Cd2TaN3 in C2/m (+2.4% uniaxial strain along [100], other dimensions held) was studied in DFT-HSE06 (remark: doubtful), where its hole mass (harmonic mean over directions) equals 0.586 m_e.

Within SevenNet-l3i5 (machine-learned potential), RuCu₄Ni in Amm2 is found to have a formation energy of 0.13 eV/atom.